amorphous SiO$_{2}$ with 4.1 OH/nm², reaction [CH3O3S]* + Ru(tmm)(CO)3 → [CH3O3S]Ru(tmm)(CO)2* + CO (Ru(tmm)(CO)3 = tricarbonyl(trimethylenemethane)ruthenium) at a full inhibitor layer of methanesulfonic acid (bound by MeSO3H + OH* → CH3SO3* + H2O; 3.4 per nm²), 1.45 nm² cell
functional: ωB97M-V//r2SCAN+rVV10
remark: not checked against measurements; one patch of a glass that a learned potential made; the slab has a lower form
reaction energy before product desorption, relative to the separated reactants: 1.06 eV
overall reaction energy, separated reactants to separated products: 1.15 eV

rutile SnO2 (space group P42/mnm), Si on O's site
functional: r2SCAN with HSE06 band edges
remark: an unsure finite-size correction; such peaks were too low in GaN
vertical emission energy for radiative hole capture by the +5 state: 0.73 eV